Calculated properties

| Formula | Space group | Theory | Remark | Calculated E$_g$ sampled on the k-grid (possibly larger than the full-zone gap, set to 0 when less than 0.1 eV) [eV] |
|---|---|---|---|---|
| PbCoF$_5$ | P2$_1$/c | DFT-r2SCAN | - | 1.05 |
| Eu$_{10}$RuAu$_3$ | P6$_3$/mmc | PBE+U | - | 0.00 |
| Ni$_2$N$_2$O$_7$ | C2/m | PBE+U | - | 0.00 |
| NaAgFeO$_2$ | Cmc2$_1$ | PBE+U | - | 0.00 |
| La2Ni2In | Pbam | DFT-PBE | - | 0.00 |
| LiCu$_3$Cr$_2$F$_{12}$ | Cmmm | PBE+U | - | 0.00 |
| TmHoMnB2 | Pnma | DFT-PBE | 4f levels left out | 0.00 |
| BaV$_2$O$_6$ (barium metavanadate) | C222 | DFT-r2SCAN | - | 2.98 |
| NaV$_3$S$_2$O$_{14}$ | R32 | DFT-r2SCAN | - | 1.90 |
| Rb$_2$Ni$_2$Nb$_4$O$_{13}$ | C2/m | PBE+U | - | 2.15 |
| Rb$_2$KFe$_2$F$_7$ | I4/mmm | PBE+U | - | 3.42 |
| RbLiMnO$_2$ | C2/m | DFT-r2SCAN | - | 1.98 |
| SrFeCo4O7 | Cmc21 | DFT-r2SCAN | - | 0.00 |
| Ca$_3$RhCrO$_6$ | R$\bar{3}$c | DFT-r2SCAN | - | 1.93 |
| TmGd2Pd4Ge4 | Immm | PBE+U | 4f levels left out | 0.00 |
| Ba3FeSb3 | Cmce | DFT-PBE | - | 0.21 |
| Na$_{16}$Eu$_6$C | Im$\bar{3}$m | PBE+U | - | 0.00 |
| double perovskite Ca2CoReO6 | - | PBE+U | - | 0.00 |
| Dy$_2$ScFe$_2$ | P4/mbm | DFT-PBE | 4f levels left out | 0.00 |
| RbNiZrF$_7$ | Cmcm | PBE+U | - | 5.13 |
| Ag$_6$MnO$_5$ | Cmcm | PBE+U | - | 0.00 |
| Li$_4$Co$_3$Ge | R32 | DFT-PBE | - | 0.00 |
| EuMoB$_2$ | Imma | PBE+U | - | 0.00 |
| MgCdV$_2$O$_7$ | Ima2 | PBE+U | - | 1.69 |